DFT results

Within r2SCAN+rVV10, monoclinic Al1 Se2 Te1 Y4 (space group P2/m, monoclinic) is found to have a mean imaginary part of the interband dielectric function from 800 to 2500 nm of 20.

LiPuIr (space group P4/nmm) was studied in r²SCAN, where its mean Li Bader volume equals 3.6 Å3, its mean Pu Bader volume equals 21.7 Å3 and its mean Ir Bader volume equals 32.0 Å3.

Na3Ba7Pd2 (space group Cmmm) was studied in r²SCAN, where its reflectance at 450 nm equals 39 %, its reflectance at 550 nm equals 50 %, its reflectance at 633 nm equals 62 % and its reflectance at 650 nm equals 63 %.

Within r²SCAN, hexagonal F1 O12 P3 Pb5 (space group P6_3/m, hexagonal) is found to have a computed lowest direct bandgap of 4.40 eV and a computed E_g (with SOC) of 3.75 eV.

Within r²SCAN, orthorhombic Ag2 Al1 Ca2 (space group Immm, orthorhombic) is found to have a L* value of 89, a CIELAB red-green coordinate a* of 0.00, a yellowness (b*) of 4 and a C* of 4.

monoclinic Al1 Ca1 Ir1 Zn1 (space group C2/m, monoclinic) was studied in r²SCAN, where its C11 equals 83.5 GPa, its C12 equals 27.6 GPa, its C13 equals 27.8 GPa, its C22 equals 122 GPa, its C23 equals 59.4 GPa and its C33 equals 94.5 GPa.

BaYbPBr (space group R3m) was studied in r2SCAN+rVV10, where its avg. Bader charge (Ba) equals 1.30 e, its avg. Bader charge (Yb) equals 1.49 e, its avg. Bader charge (P) equals -1.91 e and its avg. Bader charge (Br) equals -0.88 e.

Within r2SCAN with spin–orbit coupling, monoclinic O8 Pb1 Te1 Tl2 (space group P2/m, monoclinic) is found to have a r²SCAN energy gap with spin-orbit interaction of 0.00 eV.

Within r²SCAN, YCuSn (space group P63/mmc) is found to have an electronic density of states at the Fermi level N(E_F) of 0.28 per eV per atom.

orthorhombic Ca2 O5 W1 (space group Pnma, orthorhombic) was studied in r²SCAN, where its computed band gap equals 3.15 eV.

triclinic Br8 Ce1 Cs1 Hg2 (space group P-1, triclinic) was studied in r2SCAN+rVV10, where its volume per atom equals 36.1 Å^3/atom.

orthorhombic Pd2 Pt1 Si1 (space group Fmmm, orthorhombic) was studied in r²SCAN, where its resistivity × MFP, worst axis equals 39.3 ×10⁻¹⁶ Ω m².

tetragonal Ni1 Pt2 Y1 (space group P4/mmm, tetragonal) was studied in r²SCAN, where its E_form equals -0.81 eV atom⁻¹.

orthorhombic Mn1 O4 P1 (space group Pnma, orthorhombic) was studied in r2SCAN+U, where its net magnetization equals 0.67 Bohr magnetons per atom.

tetragonal Ba4 Mo1 O12 Sn3 (space group I4/mmm, tetragonal) was studied in r2SCAN+U, where its mean Ba Bader volume equals 21.5 Å3, its mean Sn Bader volume equals 9.5 Å3, its mean Mo Bader volume equals 10.4 Å3 and its mean O Bader volume equals 12.9 Å3.

Bi2CuSnSe5 (space group Cmc21) was studied in HSE, where its computed band gap equals 0.00 eV.

Sc2Pd3Ge2 (space group C2/m) was studied in r²SCAN, where its interband contribution to ε_2 at 3 eV equals 14 and its interband contribution to ε_2 at 5 eV equals 7.5.

Within r2SCAN+rVV10, Ag3ReI2Br6 (space group C2/m) is found to have a volume per atom of 28.5 Å^3/atom.

Within r²SCAN, Hf4MnCuP2 (space group Pm) is found to have a Fermi-level density of states g(E_F) in the presence of SOC of 0.40 per eV per atom and a spin-orbit-corrected cohesive energy E_coh of 5.55 eV atom⁻¹.

Within r2SCAN+U+rVV10, tetragonal Cl7 Mn1 Tl3 (space group P4/mbm, tetragonal) is found to have a mean Tl Bader volume of 30.6 Å3, a mean Mn Bader volume of 8.2 Å3 and a mean Cl Bader volume of 27.5 Å3.

tetragonal Ag3 Cu1 Zn4 (space group P4/mmm, tetragonal) was studied in r²SCAN, where its resistivity × MFP, worst axis equals 10.1 ×10⁻¹⁶ Ω m².

Within r2SCAN+U shifted to the HSE06 gap, tetragonal F6 Ni1 Rb2 Rh1 (space group I4/mmm, tetragonal) is found to have an absorption threshold for vertical transitions at α = 1 μm⁻¹ of 3.05 eV, a computed excess of the optical onset over the energy gap of 0.29 eV, an absorption threshold for vertical transitions at α = 10 μm⁻¹ of 3.07 eV, an absorption coefficient at 589 nm from direct transitions of 0.00 per μm and an ideal solar conversion efficiency of a 0.5 micron thick PV cell without phonon-assisted absorption of 2.3 %.

Within r²SCAN, orthorhombic O3 W1 (space group Cmcm, orthorhombic) is found to have an electron DOS effective mass of 0.92 m₀, a N_c at room temperature of 2.2e+19 cm^-3, an energy offset of the second conduction band from the first of 0.10 eV, an effective hole mass of 1.7 m₀, a hole DOS effective mass of 6.8 m₀ and an effective DOS N_v (T = 300 K) of 4.5e+20 cm^-3.

Within r2SCAN shifted to the HSE06 gap with spin–orbit coupling, tetragonal Ag1 Cl4 Cu1 Tl2 (space group I-42m, tetragonal) is found to have a computed excess of the optical onset over the energy gap of 0.43 eV, an absorption threshold for vertical transitions at α = 10 μm⁻¹ of 3.77 eV, an absorption coefficient at 589 nm from direct transitions of 0.00 per μm and an ideal solar conversion efficiency of a 0.5 micron thick PV cell without phonon-assisted absorption of 11.0 %.

Within r2SCAN+rVV10, rhombohedral Hg1 Mg1 Se2 (space group R3m, rhombohedral) is found to have an energy above hull (E_hull) of 36 meV atom⁻¹, a cohesive energy of the solid of 2.82 eV atom⁻¹, a ρ of 5.79 g/cm³ and a ΔH_f (incl. SOC) of -0.834 eV atom⁻¹.

hexagonal P1 Ta1 (space group P-6m2, hexagonal) was studied in r²SCAN, where its Fermi-level density of states g(E_F) in the presence of SOC equals 0.13 per eV per atom and its spin-orbit-corrected cohesive energy E_coh equals 6.47 eV atom⁻¹.

tetragonal Mg1 Ti2 Zr3 (space group P4/mmm, tetragonal) was studied in r²SCAN, where its reflectance at 450 nm equals 61 %, its reflectance at 550 nm equals 61 %, its reflectance at 633 nm equals 61 % and its reflectance at 650 nm equals 61 %.

tetragonal As1 Y1 Zr1 (space group I4/mmm, tetragonal) was studied in r²SCAN, where its wavelength at the reflectance minimum equals 490 nm and its R at the reflectance dip equals 40 %.

Zr8In2C3N3 (space group P-3m1) was studied in r²SCAN, where its plasma energy equals 2.59 eV, its Fermi-surface rms average of v_F equals 4.16 ×10⁵ m/s, its product of resistivity and mean free path equals 31.5 ×10⁻¹⁶ Ω m², its smallest intraband plasma frequency equals 1.68 eV, its maximum plasma frequency equals 2.95 eV and its electrical resistivity times electron mean free path (ρ·λ) for transport along the best axis equals 24.9 ×10⁻¹⁶ Ω m².

triclinic O24 Sb3 V7 (space group P1, triclinic) was studied in r2SCAN+U, where its width of the fully spin-polarized energy window below the VBM equals 1.77 eV and its energy of the other spin channel's band edge above the conduction band minimum equals 0.14 eV.

K2MnBr2Cl2 (space group Immm) was studied in r2SCAN+U+rVV10, where its energy above hull (E_hull) equals 47 meV atom⁻¹ and its ρ equals 3.04 g/cm³.

Zr8C2O (space group C2/m) was studied in r²SCAN, where its C_abs/V of a small sphere in water (400–700 nm) equals 16 μm²/μm³ and its C_abs/V of a small sphere in water (700–1350 nm) equals 5.8 μm²/μm³.